monoclinic hafnium(IV) oxide, complex formed by an Al atom occupying a Hf lattice site and a N atom occupying an O lattice site (Al<sub>Hf</sub>–N<sub>O</sub>), charge +1, spin 1/2, on the O site with 3 Hf at a mean 2.08 Å, about C1 symmetry, nucleus: Hf with 6 O at 2.06 to 2.24 Å and 1 N at 2.14 Å, 2.14 Å from the atom with the most spin by HSE06 (remark: this charge is never the stable one; the isotropic part lacks core polarization) => ¹⁷⁷Hf Fermi contact hyperfine interaction -13.0 MHz, axial part (A∥ − A<sub>iso</sub>)/2 of the ¹⁷⁷Hf hyperfine tensor -0.68 MHz